DFT results

According to PBEsol, Be2OTe [Cm, #8] has a static dielectric constant of 8.8. At the PBEsol level, ordered Mg0.5Zn0.5Se [R3m, #160] shows a static dielectric constant of 8.9. According to PBEsol, ordered Ba0.75Ca0.25S [Cmmm, #65] has a static dielectric constant of 16.6. At the r²SCAN level, the silver scandium tin oxide AgScSnO4 [I-4, #82] shows a static dielectric constant of 7.8. According to PBEsol, half-Heusler NbFeBi [F-43m] has a static dielectric constant of 46.2. At the PBEsol level, Ba2SeH2 [Fmmm] shows a static dielectric constant of 13.2. According to PBEsol, Ba2CCl2N2 [C2/m, #12] has a static dielectric constant of 7.8. According to r²SCAN, PbMg3Se2Te2 [Amm2] has a static dielectric constant of 11.0. At the r²SCAN level, BrH3Sr2 [P-3m1, #164] shows a static dielectric constant of 10.6. According to r²SCAN, KNbO3 [Amm2] (-0.8% biaxial strain in the (010) plane) has a static dielectric constant of 71.1. As measured, unstrained KNbO3 (perovskite, Amm2) has a static permittivity of 700 (298 K). According to PBEsol, GeO8Pb2Si [C2/m, #12] (at the lattice parameters of Sn2GeSiO8) (remark: doubtful: a control may not isolate what it is meant to, or may not be quite as described) has a static dielectric constant of 18.1. According to r2SCAN+D4, CsLi2BiBr6 [R-3] has a static dielectric constant of 9.0. According to r²SCAN, the radium strontium bromide RaSrBr4 [R-3m, #166] (+3% biaxial strain parallel to (0001), zero out-of-plane strain) has a static dielectric constant of 11.1. According to PBEsol, HfSe2 [Pbca] (remark: doubtful) has a static dielectric constant of 29.2. Measurements on HfSe2 (CdI2 type, P-3m1) find a static permittivity of 38.2 (in the basal plane, 298 K, from oscillator fit to reflectance, infrared reflectance). According to r²SCAN, CsSnTeS2 [P1] has a static dielectric constant of 9.4. According to r²SCAN, the lithium indium niobium oxide LiIn2NbO6 [R3, #146] has a static dielectric constant of 16.1.